Simulation summary

WC gives neutral v_N (site 1 of 6) in InAl2B3N6 in Cm (36 atoms per supercell, pure elements as reference) (remark: doubtful: it includes the strain energy of another functional's geometry) an E_f of 3.60 eV.
r2SCAN gives a (11-20) slab of MgCd2ZnSe4 in P3m1 (6.3 Å slab) a calculated band gap of 2.51 eV.
PBEsol predicts that Sn2SiGeO8 in C2 has an electron effective mass m* of 0.46 m₀.
PBEsol predicts that Ca2BiPO6 in Cmc21 has a bulk modulus of 72 GPa.
r2SCAN+SOC predicts that a (11-20) slab of KIrS2 in R3m (16.6 Å slab) has an E_vac − E_CBM of 2.74 eV.
HSE06 predicts that Ag_Rh (14-fold site) in Y2Rh5As2 in P4/mmm (sublattice concentration 1/20) has an average DOS within approximately ±0.4 eV of the Fermi level of 0.302 states/eV per atom.
HSE03 gives a neutral Sb vacancy (site 3 of 3) in Sr2CaPd3Sb4 in P-4m2 (30-atom cell) an average DOS within approximately ±0.4 eV of the Fermi level of 0.373 states/eV per atom.
BEEF-vdW gives a (11-20) slab of Pt2Cu3Al2 in R3m (4.1 Å slab) a vacuum work function of 4.87 eV.
r2SCAN+rVV10 predicts that a (110) slab of TaMn2Ge in Fm-3m (8.3 Å slab) has a magnetization M of 1.38 μB/atom.
PBEsol+D3(BJ) gives Rb2GeClBr3 in Immm a cell volume per atom of 32.4 Å³ per atom.
PBEsol gives neutral v_Al (5-fold site) in SrMgAgAl2 in Imm2 (25 atoms per supercell, pure elements as reference) an E_f of 1.00 eV.
SCAN+rVV10 predicts that Cu_Pt (10-fold site) in MoPt2Si3 in Pmc21 (sublattice concentration 1/8) (remark: doubtful: it includes the strain energy of another functional's geometry) has a substitution energy of 1.75 eV.